DFT results

monoclinic HfO2 (space group P21/c), S–Lu defect pair (S(O)–Lu(Hf)), charge +1, on the O site with 3 Hf at 2.04 to 2.14 Å, atom: Lu with 6 O at 2.09 to 2.28 Å and 1 S at 2.69 Å, part of the defect; r²SCAN; ground-state Bader charge of Lu: 2.17 e